Computed values

Ge5Si3 in P3m1, -2.4% uniaxial strain along [11-20] by GFN1-xTB (tight binding) → energy relative to the unstrained cell 4.730 meV/atom, uniaxial stress, positive in tension -2.663 GPa
H2ZrTeO6 in R-3, 16 GPa by DFT-PBE → volume 8.8 Å³ per atom
Zr2CN in P4/mmm, under uniaxial strain of +1.5% in the [100] direction by vdW-DF-cx → lowest optical phonon at the zone centre (negative if imaginary) 211.1 cm⁻¹
VReS2Se2, freestanding sheet, cell parameters taken from MoReS2Se2 by PBEsol+SOC → computed band gap 0.97 eV
B3 AlP by AM05 → Poisson's ratio (Hill average) 0.270, Vickers hardness (empirical estimate) 6.951 GPa, longitudinal speed of sound in a polycrystal 7.908 km/s, transverse speed of sound in a polycrystal 4.440 km/s, elastic Debye temperature 536.5 K [lab value: Knoop hardness 500 kgf/mm², or 4.9 GPa (zincblende, 300 K), Debye temperature 687 K (300 K)]
Zn2SeTe in P3m1 by DFT-PBEsol → energy of formation -0.50 eV per atom
CsCl-type RhAl by DFT-PBE → volume 13.5 Å³ per atom
InGaPAs in R3m, +1.2% biaxial strain in the (0001) plane by DFT (r2SCAN) → strain normal to the (0001) plane -0.636 %
GaAlAs2 in Cm, +0.8% uniaxial strain along [100] by TPSS → hole mass (harmonic mean over directions) 0.175 m_e
Hf3Si4C3Ge4 in R3m by DFT (LDA) → computed band gap 0.00 eV
H2CdO2, sheet, +2% biaxial strain in its plane by PBEsol+SOC → electron affinity 2.19 eV
ScNbPS2 in R3m, -0.5% biaxial strain in the (0001) plane by PBE+D3(BJ) → density of states within about 0.2 eV of the Fermi level 0.438 states/eV per atom, energy relative to the unstrained cell 0.579 meV/atom, mean in-plane stress, positive in tension -0.899 GPa
LiAsO2 in P3m1 by PBE+D3(BJ) → lowest optical phonon at the zone centre (negative if imaginary) 159.7 cm⁻¹
PbCdSSe in P-6m2 by PBE+D3(BJ) → lattice constant a 4.761 Å, lattice constant c 13.14 Å, density 5.546 g/cm³, mean distance to the nearest neighbour 2.670 Å
TaPtS4 in P2/m, 1.5 GPa by r²SCAN+D3(BJ) → lattice constant a 5.505 Å, lattice constant b 3.493 Å, lattice constant c 5.972 Å, density 7.292 g/cm³, mean distance to the nearest neighbour 2.416 Å, shortest distance from Pt to its first shell of neighbours 2.412 Å
SrScC4 in C2/m by DFT-PBEsol → energy of formation -0.01 eV per atom